Calculated properties

Within r²SCAN, a-Al0.51Si0.39K0.1Ox (remark: a learned potential made the glass) is found to have a static k value of 6.004.